Simulation summary

| formula | symmetry | case | theory | remark | result |
|---|---|---|---|---|---|
| InZnF3 | Pm-3m | - | vdW-DF-cx | without LO-TO splitting | highest-frequency Γ mode without LO–TO splitting 405 cm⁻¹ |
| orthorhombic C₂CuN₃ | Cmcm | (010)-plane biaxial strain: +1% | rVV10 | doubtful: it relaxed to a cell whose proportions differ from the given one's by over 8% | calculated direct band gap 2.245 eV |